Mg2HfSnO6 (magnesium hafnium tin oxide) (space group #146) by r²SCAN => electron effective mass 0.44 m_e
Au2TiAl intermetallic (space group #123) by r²SCAN => interband ε2 (0.5 eV) 29, interband ε2 (0.75 eV) 29, interband ε2 (1 eV) 20, interband ε2 (1.25 eV) 18, interband ε2 (1.5 eV) 18, interband ε2 (2 eV) 19
V3Cu2 intermetallic (space group #139) by r²SCAN => interband ε2 (0.5 eV) 66, interband ε2 (0.75 eV) 40, interband ε2 (1 eV) 43, interband ε2 (1.25 eV) 42, interband ε2 (1.5 eV) 33, interband ε2 (2 eV) 29
Rh2CuBi intermetallic (space group #225) by r²SCAN => interband ε2 (3 eV) 15, interband ε2 (5 eV) 9.9